BiCa(110) in P4/mmm, tetragonal, 13.1 Å thick by HSE06 hybrid DFT → calculated band-gap energy 0.00 eV
ZnSr2Ba in C2/m, monoclinic, neutral V(Ba), supercell of 32 atoms by HISS → density of states within about 0.4 eV of the Fermi energy 0.889 states/eV per atom
Al5Co6Ta(010) in Cmmm, orthorhombic, 6.1 Å thick by HSE06 hybrid DFT → density of states within about 0.2 eV of the Fermi energy 0.268 states/eV per atom, spin polarization near the Fermi level -22.03 %, maximum spin magnetic moment on a single atom 1.487 μB
TaW3N4 in Pmm2, Sn substituting for W (site 2 of 3), 1 in 12 by r2SCAN meta-GGA → a-axis lattice constant 2.880 Å, lattice constant b 2.938 Å, unit-cell edge length c 10.06 Å, mean distance between the dopant and its 6 nearest neighbours 2.404 Å, volume change per atom 3.114 %